Calculated properties

H-terminated Si0.5Ge0.5(100)-(2×1) (one H per dimer atom), Sn atom (in C6H18N3Sn; bonded to 3 N, and to Ge of the surface) of reacted Sn(NMe2)4 (split into C6H18N3Sn (on Ge) and C2H6N (on Si)), surface concentration Γ = 0.82 nm⁻²; r2SCAN ΔSCF on r2SCAN+rVV10 geometries (remark: not checked against measurements; one random arrangement of the alloy; other products may be lower); core-level Sn 3d5/2 binding-energy shift (relative to Sn bonded to 4 N in gaseous Sn(NMe2)4) -1.13 eV; initial-state part of the Sn 3d5/2 shift (relative to Sn bonded to 4 N in gaseous Sn(NMe2)4) 0.53 eV; final-state (screening) part of the Sn 3d5/2 shift (relative to Sn bonded to 4 N in gaseous Sn(NMe2)4) -1.66 eV
bare (0001) face of ruthenium, full inhibitor layer of butylphosphonic acid (bound by BuPO3H2 → PC4H10O3* + ½ H2), inhibitor coverage 5.7 nm⁻² (molecules), 1.57 nm² cell; r2SCAN+rVV10 (remark: some protons have moved); fraction of the surface shadowed by the molecules' van der Waals spheres 1; largest opening diameter 0.0 Å; mean molecular height above the surface, measured to the topmost atom 8.9 Å
gaseous AlMe2(NiPr2), name: (diisopropylamido)dimethylaluminium; PBE0-D3(BJ)//ωB97X-D3(BJ); vertical ionization energy 7.64 eV
gas-phase dissociation GeMe3(OH) → GeMe2(OH) + CH3; r2SCAN-D4//ωB97X-D3(BJ) (remark: not checked against measurements); bond dissociation energy at 0 K 3.12 eV
electron ionization of gaseous Co(CO)(NO)(OH2) with neutral loss of Co(CO)(NO) to leave H2O⁺ and 2 free electrons; ωB97M-V//ωB97X-D3(BJ) (remark: not checked against measurements; spin-contaminated); thermochemical threshold at 0 K 13.22 eV
the gas-phase dissociative electron attachment e⁻ + NbO(OMe)2 → NbO(OMe)⁻ + OCH3; B2GP-PLYP-D3(BJ)//ωB97X-D3(BJ) (remark: not checked against measurements; a ground state's spin is unsure); thermochemical threshold at 0 K 4.04 eV
V_O defect in the interface region of Al2O3 on Al0.25Ga0.75N(0001), 3.6 Å deep in a-Al2O3 on Ga-face Al0.25Ga0.75N (0001), interface 1, 3 Al neighbours, Fermi level at the Al0.25Ga0.75N valence-band maximum, chemical potential from the O2 molecule; HISS (remark: one site in one model; includes a wider rearrangement of the stack; not converged with the cell's size; a lower structure may be missing; not checked against measurements); ΔH_f (q = +2) -0.64 eV
baddeleyite-type HfO2, Mg_Hf center, charge -1, spin 1/2, about C1 symmetry, nucleus: Hf with 7 O at 2.04 to 2.23 Å, 2.23 Å from the atom with the most spin; HSE06 (remark: this charge is never the stable one); site spin magnetisation (Voronoi-cell integration) -0.011 electrons; integrated p spin density inside the atomic PAW sphere -0.001 electrons; d-orbital spin population in the atom's PAW sphere -0.011 electrons